Calculated properties

RPBE on rescaled r2SCAN geometries predicts that He bound to the Ti vacancy in Ti5Si3 [P63/mcm, No. 193] (minimum-energy V_Ti site, local environment of He: 8 Ti, 6 Si) (remark: not checked against measurements) has a vacancy trapping energy of interstitial helium neglecting zero-point energy (positive when trapping is favorable) of 0.91 eV and a He–vacancy binding energy (relative to interstitial He, positive for attraction, with r2SCAN ZPE correction) of 0.90 eV.
r2SCAN molecular dynamics gives the recoil ejection of As from the surface of bare In0.5Ga0.5As(110) (kick along the outward normal to the As atom, which has 2 As-Ga and 1 As-In bonds to the surface and lies 0.18 Å below the highest atom, 1.46 nm² cell at 0 K, one trajectory after a recoil of 7.593 eV) a change in potential energy ΔU at t = 138.56 fs of 5.58 eV and a change in potential energy ΔU at t = 174.14 fs of 5.90 eV.
binary-encounter-Bethe (BEB) theory on Hartree-Fock orbitals with an ωB97M-V threshold gives gaseous Ti(CH2tBu)Cl3 (name: trichloro(neopentyl)titanium) (remark: not checked against measurements) a total ionization cross section at an incident electron energy of 10 eV of 0.0103 Å², a total ionization cross section at an incident electron energy of 12 eV of 0.227 Å², a total ionization cross section at an incident electron energy of 15 eV of 2.00 Å², a total ionization cross section at an incident electron energy of 20 eV of 7.72 Å², a total ionization cross section at an incident electron energy of 30 eV of 15.9 Å² and a total ionization cross section at an incident electron energy of 50 eV of 22.9 Å².
r2SCAN+rVV10 predicts that Si2H6 on clean InP(110) (adsorbed as the whole molecule, 0.68 per square nanometre) has a ΔE_vac on adsorption of -0.28 eV.
ωB97X-D3(BJ) predicts that the gas-phase reaction CoCp2 + Si(OCH3)(OSiH3)3 → Co(CH3O)Cp + Si(OSiH3)3(cyclo[CHCHCHCHCH]) (second reactant: a molecular model of a methoxy group; surface modeled: silica) has a length of the reacting Co–C bond in the first reactant of 2.08 Å, a Mayer bond order of the reacting Co-C bond in the first reactant of 2.18, an atomic charge of Co in the first reactant from Hirshfeld population analysis of 0.12 e, a second reactant's reacting Si–O bond length of 1.62 Å, a Mayer's bond order for the reacting silicon-oxygen bond in the second-listed reactant of 1.24 and a Hirshfeld charge of the reacting Si atom in the second reactant of 0.6 e.
one-shot HSE06 on r2SCAN+rVV10 orbitals and geometries predicts that a polar o-phase (Pca21) Hf0.5Zr0.5O2 (111) film with 6 layers of metal ions and vacuum on both sides (polar axis c, Hf and Zr in alternate planes, 1×2 cell, with 2 × (OH⁻ added on the positive face and H⁺ added on the negative face), doped with 1 Si for Hf per 91 Å² cell, dopants in the outermost cation layer at the polarization's positive face) (remark: not checked against measurements; includes a lasting rearrangement of the host) has a Si solution energy E_sol (α-cristobalite as source, monoclinic HfO2 as by-product) of 0.813 eV per Si.
r2SCAN+rVV10 gives I/CoSi2(111) (Si-Co-Si trilayer termination) at 3.6 I nm⁻², from the clean surface (1.10 nm² slab cell) (remark: from a provisional projection) an initial mean ICOHP of intact Si–Co backbonds, surface Si later bonded to 1 added I of -2.43 eV and a mean ICOHP of remaining silicon–cobalt back bonds after the modification at surface Si attached to 1 added I of -2.29 eV.
r2SCAN predicts that TaN(1 1 0) surface [Fm-3m, No. 225] (1×1 surface cell, 15.5 Å slab, relaxed, cut dividing one layer's atoms between the N-terminated and the Ta-terminated face, Ta-terminated face, Ta 0.13 Å below the outermost atom) (remark: in r2SCAN the structure is unstable, or nearly so, even before it's strained; may depend on the slab's thickness; r2SCAN probably overstates the clean faces' magnetism; the clean faces are a reconstruction, which may need heat to form; the slab may have begun to change phase, so it may depend on the thickness; the slab has begun to turn into another phase) has a z − z_bulk (z along the outward surface normal) of -0.31 Å, an in-plane displacement from the bulk position of 0.19 Å, a Bader charge of 0.76 e and a shortest tantalum-nitrogen distance of 2.191 Å.
r2SCAN gives an In atom (neighbours O at 2.10, 2.15, 2.20 and 2.20 Å; H at 1.82 Å; nearest metal Zn at 3.28 Å; 1.82 Å from the defect) at an O vacancy holding two H (charge 0; as two H on metals; the missing O was bonded to 3 In; nearest metals In at 1.8 Å, In at 2.3 Å, In at 2.4 Å, In at 3.1 Å and In at 3.3 Å) in amorphous In-Zn oxide (In:Zn = 5:1) (remark: such values missed their lab check, which had only other elements; a learned potential made the glass) a ¹¹⁵In quadrupolar coupling constant C_Q of 258 MHz and an electric-field-gradient (EFG) asymmetry η of 0.56.
HISS predicts that the F_O defect in amorphous InGaZnO4 (O site with d(O–Ga) = 2.02 Å and d(O–In) = 2.11, 2.16, 2.29 Å in the defect-free cell) (remark: a learned potential made the glass; not checked against measurements; one site in one model) has a Fermi level, counted upwards from the conduction band minimum, at which the ion takes two electrons and parts into a neutral O vacancy and a distant ion (charge +1) of 0.38 eV.
r2SCAN predicts that La on Zr's site in ZrSi2 [Cmcm] (remark: not checked against measurements) has a dissolution energy of La with elemental bulk La and Zr as reference states of 1.84 eV.
r2SCAN + T-matrix and Boltzmann transport gives an As atom occupying a Te lattice site (As_Te) in cubic ZnTe (charge state -1, free-carrier scattering neglected) (remark: this method missed its lab check on dopants that give free carriers; the defect's scattering is probably a little low) a κL at 300 K with 1 × 10¹⁷ defects/cm³ of 18.1 W/m-K, a kL (300 K, defect conc. 1e18 cm⁻³) of 18.1 W/m-K, a kL (300 K, defect conc. 1e19 cm⁻³) of 17.9 W/m-K, a lattice thermal conductivity at 300 K for a defect concentration of 1 × 10²⁰ cm⁻³ of 16.3 W/m-K and a lattice thermal conductivity at 300 K for a defect concentration of 1 × 10²¹ cm⁻³ of 10.3 W/m-K.
ωB97M-V/SMD//B3LYP-D4 predicts that the In(OH)2(H2O)-OGa(OH)2(H2O) cluster (model of an In-, Ga-, Zn- or Sn-based oxide such as IGZO or ITO) undergoing In-O bond cleavage by HF in aqueous solution (3 extra explicit H2O, [etchant] = 1 M, incoming ligand coordinates to the metal first) (remark: this method missed its lab check; includes the metal's uptake of water; the metal may hold too few waters; forms with a further bridge, which can be much lower, were left out) has a G(product complex) − G(separated reactants) at 25 °C of -61.4 kJ/mol.
ωB97M-V with measured sublimation enthalpies and rev-vdW-DF2's formation energy of the solid predicts that the reaction Ni(CH2CHCH2)2(g) + 3 Al(CH3)3(g) → NiAl(s) + 2 Al(CH2CHCH2)(CH3)2(g) + 5/4 C2H4(g) + 5/2 CH4(g) (remark: this method missed its lab check) has a ΔH(298 K) of reaction of -2.86 eV.
optB86b-vdW gives 1L-SnS2 on polar 1L-CuGaP2Se6 (√3×√3/1×1 supercell, twist angle 30°, polar layer strained to match, its polarization pointing away from SnS2, which is on its Cu-free side) (remark: not checked against measurements; sensitive to the choice of valence shells) an interlayer E_bind of 20.57 meV/Å² and an interlayer distance between facing atomic planes of 3.060 Å.
r2SCAN-D4//ωB97X-D3(BJ) gives the gas-phase dissociative electron attachment e⁻ + Sb(SMe)3 → Sb(SMe)2⁻ + SMe (remark: not checked against measurements) a 0 K thermochemical threshold energy of 0.64 eV.
LAK + Landauer transport predicts that the F-decorated Σ9 (114)[1-10] symmetric tilt grain boundary in fcc Rh (dopant on Rh site, 0.82 dopant atoms/nm²) (remark: the same calculation in r2SCAN missed its lab check on pure metals' clean boundaries; may not be converged) has a solute contribution to the specific grain boundary resistance of 0.012 fΩ m², a resistance–area product (RA) of 0.411 fΩ m², an electron reflection coefficient R (mean) of 49.6 % and a G/A (Landauer) of 1.207 ×10¹⁵ S/m².
r2SCAN with semicore states predicts that an O atom (bonded to 1 In, 1 Ga and 1 Zn at 1.84 to 2.07 Å) in amorphous In-Ga-Zn oxide (In:Ga:Zn = 2:3:1) (defect-free, quenched sample 7) (remark: such values missed their lab check; a learned potential made the glass) has a ¹⁷O quadrupole coupling constant (C_Q) of 5.49 MHz.
HSE06-D3(BJ)//r2SCAN+rVV10 predicts that the etch step F(g) → F (on the site's neighbour Si), with the surface's Si-Si parted (the first reaction of F• near the Si-Si back bond of (*Ge)(*Si)(*SiF)SiF; Ge in place of one of the site's Si neighbours) on F-Si(100) surface (2×1, 1 F on each dimer atom) (A_cell = 1.18 nm²) (remark: not checked against measurements) has a ΔE (separated reactants → product) of -3.10 eV.
r2SCAN predicts that V_O + N near the interface of a-SiO2 on a-InGaZnO4 (depth in a-InGaZnO4 = 3.1 Å, relative to interface 2) (remark: one site in one model; a lower structure may be missing; the passivant doesn't stay bonded at the defect; includes a wider rearrangement of the stack; an unsure charge correction; its depth differs with its charge; not checked against measurements) has a passivation reaction energy referenced to N2 molecules, with the Fermi level at mid-gap of amorphous InGaZnO4 (negative = exothermic) of 1.34 eV and a passivation reaction energy with NH3 as source and 3/2 H2 as by-product, EF at mid-gap of amorphous InGaZnO4 (negative if exothermic) of 2.33 eV.
LAK on r2SCAN geometries predicts that an O atom (bonded to 1 In and 2 Ga; 2.46 Å from the defect) at an O vacancy holding one H (charge -1; as H on metal; the missing O was bonded to 1 In and 2 Ga; nearest metals In at 1.8 Å, Ga at 1.8 Å, Ga at 2.4 Å, Ga at 3.2 Å and Ga at 3.3 Å) in amorphous mixed oxide of indium, gallium and zinc in the atomic proportions 1:4:1 (remark: such values missed their lab check; a learned potential made the glass; metals trap two of the electrons, and in HSE06 such forms are almost never as stable as charge +1) has a ¹⁷O quadrupole coupling constant (C_Q) of 4.11 MHz.
r2SCAN+rVV10 gives (2×1) Ge(100) with H on every dimer atom, one each, after 6.3 nm⁻² of the H is displaced by Br (1.28 nm² slab cell) (remark: from a provisional projection) an ICOHP(Br-Ge), mean for added Br bonded to 1 Ge of -6.00 eV and a ⟨ICOBI⟩(Br–Ge), added Br, CN_Ge = 1 of 0.95.
LAK on r2SCAN geometries gives an O atom (bonded to 1 In and 2 Ga; 3.10 Å from the defect) at an O vacancy (charge +2; the missing O was bonded to 3 Ga; nearest metals Ga at 1.8 Å, Ga at 2.1 Å, Ga at 2.8 Å, In at 3.1 Å and Ga at 3.5 Å) in amorphous In-Ga-O with In:Ga = 1:2 (remark: such values missed their lab check; a learned potential made the glass) a ¹⁷O quadrupole coupling constant (C_Q) of 5.37 MHz.
r2SCAN molecular dynamics predicts that the recoil ejection of HfCl3 from the surface of initially bare amorphous HfO2, then modified (added HCl: 5.0 per nm²) (kick along the outward normal to the group HfCl3 as a whole with ligands that it shared with its neighbours, which has 3 Hf-O and 2 Cl-Hf bonds to the surface and whose Hf lies 2.27 Å below the highest atom, 1.19 nm² cell at 0 K, one trajectory after a recoil of 11.77 eV) (remark: may be off, as the trajectory didn't conserve energy well; a learned potential made the glass) has a change in potential energy ΔU at t = 19.3 fs of 1.66 eV, a change in potential energy ΔU at t = 40.3 fs of 3.74 eV, a change in potential energy ΔU at t = 66.97 fs of 5.39 eV, a change in potential energy ΔU at t = 98.47 fs of 6.34 eV, a change in potential energy ΔU at t = 137.47 fs of 7.33 eV and a change in potential energy ΔU at t = 183.97 fs of 6.79 eV.